AM05 gives LiHg2InSe2S2 (P-4) (2 + 2 superlattice) a hole conductivity effective mass (directional harmonic mean) of 0.298 m_e.